Calculated properties

| compound | space group | theory | C44 [GPa] | ω_max(Γ) of the simulation cell [cm⁻¹] | Poisson's ratio (Hill) | vL (polycrystal) [km s⁻¹] | transverse sound velocity vt of the polycrystalline aggregate [km s⁻¹] | Debye temperature from elastic wave velocities [K] |
|---|---|---|---|---|---|---|---|---|
| BaMg3Ag2 | P6/mmm, #191 | PET-OMat-S (machine-learned potential) | 18.56 | 271.3 | 0.307 | 3.570 | 1.884 | 211.3 |